Simulation summary

crystal	space group	system	method	result
GaPu	Immm, No. 71	-	r²SCAN	Pu-projected spin moment magnitude from a calculation with spin-orbit coupling 4.90 μB; net spin moment with SOC 5.27 μB per formula unit
VP3O9 (vanadium(III) metaphosphate)	Cc, No. 9	-	HSE06	computed minimum vertical gap between the valence and conduction bands 3.43 eV
Au5LaGe2	Immm, No. 71	-	r²SCAN	volume 20.3 Å³ per atom
MgGa2Se4 (magnesium gallium selenide)	R-3m, No. 166	-	r²SCAN+rVV10	elastic modulus c11 94.2 GPa; elastic modulus c12 36.4 GPa; elastic modulus c13 12.9 GPa; elastic modulus c33 49.1 GPa; elastic modulus c44 12.7 GPa; elastic modulus c14 -1.2 GPa
(N2H6)(HPO3F)2	C2/c	-	r²SCAN+rVV10	conduction-band density-of-states effective mass 0.73 m0; effective density of states in the conduction band at room temperature 1.6e+19 cm⁻³; energy separation to the next conduction band 1.65 eV; mh* 3.9 m0; density-of-states mass md* for holes 7.0 m0; valence band effective density of states Nv at room temperature 4.6e+20 cm⁻³
GaZn2CuSe4	R3m, No. 160	-	r²SCAN	E_form -0.61 eV per atom
Bi2AlSe4Br	C2/m	-	HSE06	computed minimum vertical gap between the valence and conduction bands 1.97 eV; computed band-gap energy (incl. SOC) 1.55 eV; computed SOC-corrected minimum direct gap 1.66 eV
rutile-type calcium dibromide	-	-	r²SCAN+rVV10 shifted to the HSE06 gap	threshold energy for direct absorption of 1 per micrometer 6.36 eV; computed blueshift of the absorption onset from the bandgap 0.55 eV; threshold energy for direct absorption of 10 per micrometer 6.74 eV; absorption coefficient at 589 nm from direct transitions 0.00 per μm; limiting efficiency of a 0.5-micrometre-thick solar cell based on the direct absorption spectrum 0.0 %
La2CoPd3As4	P-4m2	-	r²SCAN	elastic modulus c11 158 GPa; elastic modulus c12 77.5 GPa; elastic modulus c13 96.0 GPa; elastic modulus c33 165 GPa; elastic modulus c44 53.0 GPa; elastic modulus c66 36.9 GPa
Ca5Sn2Bi2	Cmce	119Sn Mössbauer spectrum	r²SCAN+rVV10	chemical isomer shift of tin relative to SnO2 or CaSnO3 2.00 mm/s; nuclear quadrupole splitting of Sn -0.61 mm/s; principal component of the electric field gradient at the tin site 6.47 ×10²¹ V/m²; ηQ(Sn) 0.91
BiCa4I5	C2/m, No. 12	-	r²SCAN+rVV10	nearest-neighbour Ca–Bi distance 3.10 Å; nearest-neighbour Ca–I distance 3.13 Å
C6H10Cl2N2	C2/c, No. 15	-	r²SCAN+rVV10	number of 3p electrons per chlorine atom in filled states 5.7; occupied Cl 3p band center relative to the valence band maximum -0.84 eV
Ag2Cu4Y3	C2/m, No. 12	-	r²SCAN	λ_dip (reflectance) 440 nm; reflectivity at the dip 40 %
Nb2BS	P63/mmc	-	r²SCAN	real relative permittivity (n² − k²) at 633 nm 0.71; optical dielectric constant (imaginary part, 633 nm) 13
AuCu2Pt5	Pbam, No. 55	-	r²SCAN	bare Drude plasma energy 4.74 eV; minimum unscreened ħω_p over polarizations 4.42 eV; ħω of the lowest plasmon 23.04 eV; negative of the ratio of the real to the imaginary part of the permittivity at 633 nm 0.75; αs (opaque sample) 25 %; T_lum (film thickness 10 nm) 20 %
GdFr2F6	P-62m, No. 189	-	r²SCAN	ωp 0.61 eV; root-mean-square Fermi velocity 0.49 ×10⁵ m/s; ρ0λ product 71.2 ×10⁻¹⁶ Ω m²; minimum unscreened plasma frequency 0.29 eV; maximum plasma frequency 0.97 eV; electrical resistivity times electron mean free path (ρ·λ) for transport along the best axis 30.2 ×10⁻¹⁶ Ω m²